MgMnGeO<sub>4</sub> (Imma, no. 74) | r2SCAN with spin–orbit coupling | magnetocrystalline anisotropy coefficient 0.073 MJ/m³ | magnetic anisotropy ΔE 0.035 meV per magnetic atom
FrLi<sub>3</sub>Te<sub>2</sub> (C2/m, no. 12) | r2SCAN+rVV10 | cell volume per atom 30.4 Å3/atom